DFT results

[HSE06 (relaxed in HSE06)] O_i in a-InGaZnO₄ (quench rate 270 K/ps), at a site where it rests at charge 0 as a peroxide ion, with O bonded to Zn at 2.00 Å, In at 2.09 Å, and O bonded to In at 2.12 Å, Zn at 2.27 Å, Zn at 2.32 Å, Fermi level at the conduction band minimum, against ½O2 (remark: a learned potential made the glass; not checked against measurements, and a related check on crystals missed; one site in one model; includes a lasting rearrangement of the glass): ΔEf (charge -2) = -1.83 eV
[ωB97M-V//ωB97X-D3(BJ)] gaseous MgCp(OSiMe3), name: (cyclopentadienyl)(trimethylsiloxo)magnesium: contribution of magnesium 3s atomic orbitals to the molecular orbital holding the excess electron in the relaxed anion = 64 %, fraction of the relaxed anion's excess-electron orbital outside the occupied free-atom shells = 27 %, RMS radius of the excess-electron orbital in the relaxed anion = 2.6 Å
[r2SCAN on r2SCAN+rVV10 geometries] free-standing (010) slab of polar orthorhombic (Pca21) ZrO₂ with 6 cation layers, polar axis c, 2 by 1 supercell, bare, Ti_Zr doping at 1 per 54 Å² cell, dopants in the subsurface cation layer (remark: the same calculation in r2SCAN+rVV10 missed its lab check): segregation energy ΔE_seg with respect to the slab's middle layers (negative values favour segregation) = -0.317 eV per Ti
[LAK + Landauer transport] Ag substituting for Cu at the (211) twin boundary in θ-CuAl2, 1.36 solute atoms per nm² (remark: the same calculation in r2SCAN missed its lab check on pure metals' clean boundaries; may include another fault beside the boundary; may not be converged): impurity-induced excess boundary resistance (resistance × area) = -0.005 fΩ m², AR = 0.943 fΩ m², average reflection probability R = 46.8 %, Landauer conductance divided by cross-sectional area = 0.4963 ×10¹⁵ S/m²
[PBE0-D3(BJ)//ωB97X-D3(BJ)] reaction of MoOClI₃ with HI to form MoOI₄ and HCl in the gas phase (remark: the same calculation in ωB97M-V missed its lab check on activation energies; part of the path wasn't followed, so the barrier may be higher): activation enthalpy ΔH‡ at 298 K for the singlet pathway from isolated reactants = 26.6 kJ/mol
[r2SCAN meta-GGA] interstitially incorporated W in amorphous GeS₂, total charge +2, EF halfway between the band edges, sample mean over cells with the metal at each cell's lowest-energy site (remark: not checked against measurements; a learned potential made the glass; the guest binds to a flaw of the glass in some cells): E_sol vs. bulk W = 0.42 eV, dissolution energy with respect to a free W atom = -7.50 eV
[HSE06 on r2SCAN geometries] non-crystalline In–Ga–Zn oxide with [In]:[Ga]:[Zn] = 1:3:6, O atom (bonded to 4 Zn; 3.69 Å from the defect) at an O vacancy (charge +2; the missing O was bonded to 1 Ga and 2 Zn; nearest metals Zn at 1.8 Å, Ga at 2.4 Å, Zn at 2.5 Å, Zn at 2.7 Å and Ga at 2.8 Å) (remark: such values missed their lab check; a learned potential made the glass; includes a lasting rearrangement of the glass): ¹⁷O quadrupolar coupling constant C_Q = 2.27 MHz
[HSE06 hybrid DFT] wurtzite gallium mononitride, Hg on the Ga site, charge +1, spin 1, about Cs symmetry, nucleus: Ga with 4 N at 1.93 to 1.95 Å, 1.95 Å from the atom with the most spin, mean of 3 alike: CQ(⁶⁹Ga) = 14.4 MHz, EFG asymmetry parameter η = 0.04, Voronoi atomic spin population ρ = -0.005 electrons, s contribution to the site's PAW-sphere spin magnetisation = -0.005 electrons, integrated p spin density inside the atomic PAW sphere = -0.007 electrons, d-projected spin magnetization within the atom's PAW sphere = 0.007 electrons